Simulation summary

We ran r²SCAN+rVV10 on CuAgBi2O4 (C2/m) and found that its mixing enthalpy with respect to C2/m CuBiO2 and C2/m AgBiO2 is -5.691 meV atom⁻¹.